Calculated properties

compound  symmetry  case  theory  remark  result  experiment
thortveitite (Sc2Si2O7)  C2/m  +1% uniaxial strain along [001], other dimensions held  optB86b-vdW  -  energy difference ΔE with respect to the unstrained lattice 0.704 meV atom⁻¹; uniaxial stress σ (positive in tension) 2.441 GPa  -
HfGeO4  I41/amd  -  r2SCAN  -  crystal density 7.570 g/cm^3; ⟨dNN⟩ 1.804 angstrom; lattice parameter a 6.647 angstrom; cell length c 6.258 angstrom; mean separation ⟨d⟩ between germanium and its 4 closest neighbors 1.745 angstrom  -
AgK3Br3I  Cm  -  PET-OMat-S (machine-learned potential)  without LO-TO splitting  top zone-centre optical mode 145 cm-1  -
Au2Ba  P6/mmm  -  LDA  doubtful  avg. Fermi velocity vF 6.337 10⁵ m/s  -
ordered Ba0.5Sr0.5F  R-3m  biaxial ε∥ = +1.5%, (0001) plane  BLYP  -  electronic density of states near the Fermi level (within about 0.2 eV) 0.237 states/eV per atom; energy difference ΔE with respect to the unstrained lattice 2.539 meV atom⁻¹; mean in-plane stress (negative in compression) 0.936 GPa  -
ordered K2S0.5Te0.5  R-3m  -  PBEsol  -  mean atomic volume 38.4 Å3/atom  -
ordered Mg0.4Hg0.6Te  I-4m2  -  r2SCAN  -  mh* (harmonic average over directions) 0.178 m₀  -
Al2In4N5As  P3m1  -  rev-vdW-DF2  -  calculated band gap 0.00 eV  -
SnGeSi8C2  Cm  -  r2SCAN  -  crystal density 3.389 g/cm^3; ⟨dNN⟩ 2.161 angstrom; lattice parameter a 19.49 angstrom; lattice constant b 3.650 angstrom; cell length c 6.418 angstrom; interaxial angle β in the conventional cell 109.2 deg  -
NbTa3C2N2  Pmm2  -  PET-OMat-S (machine-learned potential)  -  lowest zone-center optical phonon frequency (negative if imaginary) 92.47 cm-1  -
BaCaTi2O6  R3  -  r2SCAN  -  mean atomic volume 13.1 Å3/atom  -
Na2HgSiSe4  I-42m  -  HISS  -  lowest zone-center optical phonon frequency (negative if imaginary) 38.14 cm-1  -
PoAlGaS4  I-4  -  r2SCAN+D4  -  static dielectric constant 12.2  -
V2AuC  R3m  -  r2SCAN  -  calculated band gap 0.00 eV  -
chalcostibite copper antimony disulphide  -  uniaxial strain ε = +0.5% along [001]  PBEsol  -  energy difference ΔE with respect to the unstrained lattice 0.112 meV atom⁻¹; uniaxial stress σ (positive in tension) 0.354 GPa  -
AlTi2C  R-3m  biaxial ε∥ = -0.5%, (11-20) plane  r2SCAN  -  cell length c 20.56 angstrom; crystal density 4.050 g/cm^3; ⟨dNN⟩ 2.291 angstrom; min. C–1NN distance 2.095 angstrom; d_max from C to its first coordination shell 2.103 angstrom; (11-20) out-of-plane strain 0.192 %  unstrained AlTi2C (211 MAX phase, P63/mmc): density 4.1 g/cm³